DFT results

According to DFT-PBEsol, the (10-10) facet of beta-diniobium nitride [P-31m, trigonal] (18.2 Å film) has a work function of 3.88 eV.

According to AM05, the (110) surface of HfPdAl [F-43m] (8.7 Å film) has a work function of 3.54 eV.